- Ni2In3 (P-3m1), -1.5% uniaxial strain along [11-20]: PBEsol calculated bandgap energy 0.0 eV
- magnesium hexafluorostannate (Fm-3m): TASK calculated bandgap energy 7.7 eV